{"compound": "structurally rearranged NH2- and NH-functionalized amorphous Si3N4 that has adsorbed 1.7 HCl molecules per square nanometer", "system": "removal of one surface atom as NH3(g), 1.16 nm^2 surface supercell", "method": "r2SCAN+rVV10", "remark": "not checked against measurements; a rebuilt layer, which a real surface needn't reach; an upper bound; one patch of a glass that a learned potential made; the starting surface has a lower form", "energy required for removal at the least strongly held site found, any ligands being taken from the surface [eV]": 1.73}
{"compound": "a Ga dangling bond (backed by two As and one O) with added O near the interface of Al2O3 on cation-terminated In0.5Ga0.5As(001)", "system": "0.4 Å into the In0.5Ga0.5As from interface 1, the upper cation-terminated (001) face of In0.5Ga0.5As against Al2O3", "method": "DFT-HSE06", "remark": "one site in one model; the passivant also bonds to other atoms; this method missed its lab check", "isotropic 75As hyperfine parameter at the most spin-polarized atom in charge state 0 [MHz]": 46.1}
{"compound": "Ru(0001) with 0.25 ML of O in hcp hollows, (2×2)", "system": "band of the C-H stretch of CH3 bonded to C (the higher in wavenumber of 2 such; one mode per cell) at the reacting site after the step ZnEt2 → ZnEt* + Et*, supercell cross-section 1.0 nm²", "method": "rev-vdW-DF2", "remark": "such values missed their lab check in r2SCAN+rVV10; the product may have lower forms", "ν̃_harm [cm^-1]": 2923}
{"compound": "Mo(acac)2* + H* → Mo(acac)* + Hacac* on Mo(111)", "system": "Hacac: acetylacetone (enol), acac: acetylacetonate", "method": "RPBE//rev-vdW-DF2", "remark": "this method puts whole depositions too far uphill", "reaction energy at infinite separation of the adsorbed species [eV]": 0.88}
{"compound": "BN", "space_group": "F-43m", "system": "Ni on B's site, net spin 2 μB at charge -1 and 1 μB at charge -2", "method": "DD-r2SCAN", "remark": "such values missed their lab check", "reorganisation energy λ for q = -1, starting at the q = -2 equilibrium geometry [eV]": 0.48, "Huang-Rhys parameter for charge state -1, from the relaxed geometry of charge state -2": 5.3, "ħΩ (charge -1, -1/-2 configuration coordinate) [meV]": 76, "reorganisation energy λ for q = -2, starting at the q = -1 equilibrium geometry [eV]": 0.46, "Huang-Rhys parameter for charge state -2, from the relaxed geometry of charge state -1": 5.1, "ħΩ (charge -2, -1/-2 configuration coordinate) [meV]": 74}
{"compound": "AlN(10-10) with one F on each top Al and one H on each top N", "system": "recoil ejection of AlF from the surface, center-of-mass impulse on AlF along the outward normal, with its Al atom 1.56 Å below the highest atom and 3 Al-N bonds to the substrate, cell area 0.93 nm², T = 0 K", "method": "PBEsol on r2SCAN geometries", "remark": "not checked against measurements", "ΔE for removal of neutral AlF to infinity (all atoms frozen) [eV]": 9.11}
{"compound": "SiO2(101) (α-cristobalite, 4.9 single silanols/nm²)", "system": "reaction O-H* + BCl3 + NMe3 → O-BCl2* + NMe3·HCl (first ligand exchange), slab area 1.63 nm² per cell", "method": "HSE06-D3(BJ)//r2SCAN+rVV10", "remark": "other bonds change too", "theoretical thin-slab band gap including surface states after the reaction and removal of any gaseous product [eV]": 7.43, "E_HOMO − E_vac of the slab after the reaction step with any gaseous product removed [eV]": -8.86, "vacuum-aligned lowest empty level of the slab after reaction and purge of any gaseous product [eV]": -1.43}
{"compound": "Si-N bond-breaking reaction in wet etching of silicon nitride by aqueous H3PO4 plus H3O⁺ (cluster model Si(NH2)2F-N(SiH3)2)", "system": "microsolvated by 3 additional H2O, c(preassociated etchant) = 1 mol/L, associative path", "method": "ωB97M-V/C-PCM//B3LYP-D4", "remark": "this method missed its lab check; in ωB97M-V/SMD it lies below a neighboring minimum, so is no barrier from that side", "Gibbs free energy of the fourth transition state (H transfer) relative to the separated reactants at 25 °C [kJ mol⁻¹]": -85.8}
{"compound": "the gas-phase dissociative ionization e⁻ + Sc(NMe2)2(OH) → Sc(NMe2)(OH)⁺ + NMe2 + 2 e⁻", "method": "B2GP-PLYP-D3(BJ)//ωB97X-D3(BJ)", "remark": "not checked against measurements", "0 K thermochemical threshold energy [eV]": 9.35}
{"compound": "TS3 of F⁻ attack on the Si-N bond of the SiF3-N(CH3)2 cluster model of SiCN in aqueous solution", "system": "3 further explicit waters, etchant at 1 mol/L, associative path; at this point: 3 H transfers", "method": "ωB97M-V/SMD//B3LYP-D4", "WBI of the Si–N bond to the leaving group": 0.54, "central Si atomic charge (IAO) [e]": 1.94, "net atomic charge of the leaving N from IAO population analysis [e]": -0.61}
{"compound": "the reaction NH3* → NH2* + H* on Rh(211) precovered with 1.7 (Cp) per nm²", "system": "1.78 nm² cell", "method": "rev-vdW-DF2", "remark": "this method missed its lab check on clean surfaces' barriers; the search may have missed a lower arrangement of the layer; any barrier to entering the layer is left out", "apparent activation barrier, referenced to the gas-phase reactant [eV]": -0.18}
{"compound": "GaAs", "space_group": "#216", "system": "Ni_i at the Ga-terminated core of the Lomer dislocation, Burgers vector 1/2⟨110⟩, line along ⟨110⟩, glide plane (001), core structure: 5/7 ring, one defect per 16.0 Å of line", "method": "DFT-r2SCAN", "remark": "not checked against measurements; the crystal between the cell's cores is strongly sheared", "charge transition level ε(+1/0) in the bulk, relative to the VBM [eV]": 0.17}
{"compound": "In2O3 (amorphous)", "system": "In atom (bonded to 5 O at 2.08 to 2.36 Å), sample 7, generated by quenching, no defect introduced", "method": "HSE06 on r2SCAN geometries", "remark": "such values missed their lab check, which had only other elements; a learned potential made the glass", "quadrupole coupling constant C_Q of ¹¹⁵In [MHz]": 247}
{"compound": "bulk crystalline Ga2O3", "space_group": "C2/m", "system": "etch reaction 1/2 Ga2O3(s) + 3 iPrOH(g) → Ga(OiPr)3(g) + 1.5 H2O(g)", "method": "ωB97M-V//r2SCAN+rVV10", "remark": "only r2SCAN+rVV10 has a lab check's verdict", "ΔE_overall per atom removed [eV]": 1.89}
{"compound": "anatase TiO2", "space_group": "#141", "system": "Fe incorporated on the Ti sublattice, net magnetization 3 μB (q = +1), 4 μB (q = 0)", "method": "DFT-HSE06", "remark": "the same atoms are lower as another defect; the host also self-traps holes; such energies were too low in their lab check", "vertical excitation energy from the VBM to the defect level, initial charge state +1 [eV]": 2.01}
{"compound": "layered hexagonal AlN co-doped with 16.7 cat% Ca and 16.7 cat% Ti, held flat", "system": "epitaxially strained to the (0001) plane of the wurtzite phase at -1% biaxial strain, single Al32Ca8Ti8N48 SQS", "method": "r2SCAN+rVV10", "remark": "not checked against measurements", "relative energy with respect to the wurtzite film [meV per formula unit]": 403.9}
{"compound": "reaction Ir(hfac)(CO)2* → Ir(CO)2* + hfac* on Ir(211) precovered with 7.7 NH per nm²", "system": "1.82 nm² cell, hfac: hexafluoroacetylacetonate", "method": "harmonic transition-state theory on RPBE//rev-vdW-DF2", "remark": "an adsorbed state may be short-lived; it may split as it lands; the barrier may be far too high, as the path may not begin at the reactant's lowest pose; DFT didn't follow the whole path; may be too fast, as any rise to the separated fragments isn't counted; the reactant is unbound in this method, so this means little", "decadic logarithm of the forward rate coefficient in s⁻¹ at 200 °C": 10.7, "decadic logarithm of the forward rate coefficient in s⁻¹ at 300 °C": 11.3, "decadic logarithm of the forward rate coefficient in s⁻¹ at 400 °C": 11.7}
{"compound": "amorphous In-Zn-O with In:Zn = 1:3", "system": "In atom (neighbours O at 2.11, 2.11, 2.16, 2.20, 2.31 and 2.55 Å; nearest metal Zn at 3.01 Å), sample 7, generated by quenching, no defect introduced", "method": "DFT-r2SCAN", "remark": "not checked against measurements; a learned potential made the glass", "In 1s binding energy shift in the initial-state approximation, relative to the In mean in the pristine film [eV]": 0.43}
{"compound": "bare W(110)", "system": "C atom (bonded to H and 2 C, and to W of the surface; one of 2 alike) of intact adsorbed benzotriazole, coverage 0.88 per nm²", "method": "RPBE ΔSCF on r2SCAN+rVV10 geometries", "remark": "its lab check passed, but had no case like this", "C 1s binding energy (referenced to the Fermi level, calibrated to one measured line) [eV]": 284.06}
{"compound": "alpha-Al2O3", "system": "pair made of Ca incorporated on the Al sublattice and Si incorporated on the Al sublattice, charge -1, spin 1/2, about C1 symmetry, nucleus: O with 3 Al at 1.80 to 1.94 Å, 2.36 Å from the atom with the most spin", "method": "PBEsol on HSE06 geometries", "remark": "this charge is never the stable one", "a_iso(¹⁷O) [MHz]": -102, "anisotropic ¹⁷O hyperfine coupling constant b (A∥ = a + 2b) [MHz]": -10.8, "¹⁷O NQCC [MHz]": 2.00, "∫(ρ↑ − ρ↓) dV over the atom's Voronoi cell [electrons]": 0.086}
{"compound": "gas-phase reaction SiHF(CH3)2 + HF → SiHF2CH3 + CH4", "method": "PW6B95-D3(BJ)//ωB97X-D3(BJ)", "enthalpy change of the reaction at 298 K [kJ mol⁻¹]": -154.0}
{"compound": "monoclinic HfO2", "space_group": "P21/c", "system": "C on O's site next to a vacancy of O, on the O site with 4 Hf neighbours at a mean 2.20 Å and the O site with 4 Hf neighbours at a mean 2.20 Å, net spin 1 μB at charge -1 and 0 μB at charge -2, in a metastable form at charge -1", "method": "HISS", "remark": "such values missed their lab check", "vertical PL energy, conduction band electron captured by the defect at q = -1 [eV]": 0.58, "vertical absorption energy for exciting an electron from the defect at charge -2 to the conduction band [eV]": 2.49}
{"compound": "reaction Ti(CH3)Cp2* → Ti(CH3)(Cp)* + (Cp)* on Si/Ti-terminated C54-TiSi2(131) (axes a < b < c)", "method": "harmonic transition-state theory on r2SCAN+rVV10//rev-vdW-DF2", "remark": "the same calculation in rev-vdW-DF2 missed its lab check on barriers", "log10(k_rev/s⁻¹) at 300 °C, per site at unit coverages": -2.4}
{"compound": "amorphous phase of In-Ga-Zn-O with 1:3:6 cation stoichiometry", "system": "O atom (bonded to 1 In, 1 Ga and 2 Zn; 3.49 Å from the defect) at interstitial H (charge +1; as a hydroxyl; nearest metals Zn at 2.2 Å, Zn at 2.4 Å, Ga at 2.4 Å, In at 2.7 Å and Zn at 2.8 Å)", "method": "DFT-r2SCAN", "remark": "not checked against measurements; a learned potential made the glass; without the cell's charged background, about 0.2 eV higher per unit of positive charge; with the core hole its sign may differ", "O 1s binding energy shift in the initial-state approximation, relative to the O mean in the pristine film [eV]": 0.68, "O 1s binding energy shift without final-state effects, relative to the same atom in the absence of the defect [eV]": 0.00}
{"compound": "gaseous TaCl", "system": "name: tantalum monochloride", "method": "G0W0@ωB97X-D3(BJ)//ωB97X-D3(BJ)", "remark": "not checked against measurements; a ground state's spin is unsure", "binding energy of occupied level 1 counted down from the HOMO, degenerate levels counted once [eV]": 7.1, "binding energy of occupied level 2 counted down from the HOMO, degenerate levels counted once [eV]": 7.8, "binding energy of occupied level 3 counted down from the HOMO, degenerate levels counted once [eV]": 8.2, "binding energy of occupied level 4 counted down from the HOMO, degenerate levels counted once [eV]": 12.4, "binding energy of occupied level 5 counted down from the HOMO, degenerate levels counted once [eV]": 13.5, "binding energy of occupied level 6 counted down from the HOMO, degenerate levels counted once [eV]": 24.8}
{"compound": "amorphous Ga-Zn-O with Ga:Zn = 1:2", "system": "48 Zn atoms, sample 3, generated by quenching, no defect introduced", "method": "HSE06 on r2SCAN geometries", "remark": "such values missed their lab check; a learned potential made the glass", "mean abs(C_Q) of Zn-67 over all sites [MHz]": 22.1, "mean absolute value of C_Q (e²qQ/h) for ⁶⁷Zn in the 38 ZnO4 polyhedra [MHz]": 22.8, "mean absolute value of C_Q (e²qQ/h) for ⁶⁷Zn in the 10 ZnO5 polyhedra [MHz]": 19.7}
{"compound": "MgO", "space_group": "#225", "system": "B incorporated on the Mg sublattice, charge state -1, C_4v symmetry", "method": "RPBE at r2SCAN's lattice", "d(B–O) at the defect [angstrom]": 1.387}
{"compound": "gas-phase reaction of Pt(CH3)2(CO) with CH4 giving the oxidative-addition product PtH(CH3)3(CO)", "method": "r2SCAN-D4//ωB97X-D3(BJ)", "remark": "the same calculation in ωB97M-V missed its lab check on transition metals' reaction enthalpies; a species has a lower, rearranged form", "enthalpy change of the reaction at 298 K [kJ mol⁻¹]": 118.2}
{"compound": "initially bare Si(100), with buckled dimers (p(2×2)), then modified (added Br: 10.2 per nm²)", "system": "recoil ejection of SiBr3 from the surface, kick along the outward normal to the group SiBr3 as a whole, which has 1 Si-Si bond to the surface and whose Si lies 1.15 Å below the highest atom, 1.18 nm² cell at 0 K", "method": "PBEsol on r2SCAN geometries", "remark": "the same calculation in r2SCAN missed its lab check on differences between elements' cohesive energies", "ΔE for removal of neutral SiBr3 to infinity (all atoms frozen) [eV]": 2.44}
{"compound": "bare Co(0001)", "system": "etch step SF6(g) → F (on 3 Co) + SF5 (on 2 Co), where the SF5 is held only through its F, with no bond from its S to the surface (SF6 breaking its S-F bond), 0.84 nm² cell", "method": "r2SCAN+rVV10", "remark": "not checked against measurements; a lower path may exist", "activation energy from the adsorbed state [eV]": 0.37, "TS energy relative to separated reactants [eV]": 0.09, "activation energy of the reverse reaction [eV]": 2.76, "overall barrier height, max(Ej − Ei) for state j after state i [eV]": 0.37}
{"compound": "Si-on-Al substitutional defect near the amorphous Al2O3/amorphous InGa3Zn2O8 heterointerface", "system": "1.9 Å into the amorphous Al2O3 from interface 2, at a site bonded to 4 O, Fermi level at the VBM of amorphous InGa3Zn2O8, against Si and fcc Al", "method": "HISS", "remark": "one site in one model; a hybrid's energy for a metal is a doubtful reference; not checked against measurements", "formation energy for a defect charge of +1 [eV]": -2.81}
{"compound": "amorphous phase of In-Ga-Zn-O with 1:3:2 cation stoichiometry", "system": "Ga atom (bonded to 4 O; 3.06 Å from the defect) at interstitial H (charge -1; as H on metal; nearest metals Zn at 1.8 Å, In at 2.0 Å, Zn at 2.0 Å, Ga at 3.1 Å and Zn at 3.6 Å)", "method": "HSE06 on r2SCAN geometries", "remark": "such values missed their lab check; a learned potential made the glass; usually not the lowest form at this charge; includes a lasting rearrangement of the glass; the sign means little, as η is near 1", "quadrupole interaction constant C_Q of the ⁷¹Ga nucleus [MHz]": 8.5}